First-principles data

## clean Si(001)-(2×1) surface, band of the Si-O stretch of OH bonded to Si (mixed with the motion of the slab's own bonds; bend of OH bonded to Si; one mode per cell) at the reacting site after the step H2O(g) → OH* + H* (at the two atoms of one dimer (bare Si and bare Ge)), 2.4 nm² cell
r2SCAN+rVV10 results
remark: not checked against measurements; the product may have lower forms
infrared band strength per cell for out-of-plane polarisation: 0.6 km/mol

## hydroxylated (101) face of α-cristobalite SiO₂ with 4.9 OH nm⁻² present as single silanols, band of the twist of CH2 bonded to two C (mixed with the bend of CH bonded to two C and Ir; the lower in wavenumber of 2 such; one mode per cell) at the reacting site after the step O-H* + Ir(MeCp)(chd) → O-Ir(chd)* + MeCpH (chd = 1,3-cyclohexadiene), 1.6 nm² cell
r2SCAN+rVV10 results
remark: not checked against measurements; the product may have lower forms
infrared band strength per cell for out-of-plane polarisation: 0.0 km/mol

## bare Ru(0001) surface, band of the C-O stretch of CO bonded to Ru (one mode per cell) at the reacting site after the step CoCp(CO)2 → Co(C5H5)(CO)* + CO*, 1.0 nm² cell
r2SCAN+rVV10 results
remark: not checked against measurements; the product may have lower forms
infrared band strength per cell for out-of-plane polarisation: 120 km/mol

## amorphous InGaZnO4 with 6.9 OH per nm², band of the Si-O stretch of O bonded to Ga and Si (mixed with the Ga-O stretch of O bonded to Ga and Si; one mode per cell) at the reacting site before the step O-SiH3* + H2O → O-SiH2(OH)* + H2 (earlier: SiH3(NiPr2) binds at O-H and loses NiPr2 as HNiPr2), 1.2 nm² cell
GGA-PBEsol results
remark: not checked against measurements; one small patch, and a learned potential made the glass
infrared band strength per cell for out-of-plane polarisation: 31 km/mol

## (0001) face of beta-Si₃N₄ carrying 6.0 OH sites and 6.0 NH sites per nm², band of the N-H stretch of weakly hydrogen-bonded NH bonded to two Si (one mode per cell) at the reacting site after the step O-H* + HfCl4 → O-HfCl3* + HCl, 1.5 nm² cell
GGA-PBEsol results
remark: not checked against measurements; the product may have lower forms; rough, from few k-points
IR intensity per cell summed over both in-plane directions: 50 km/mol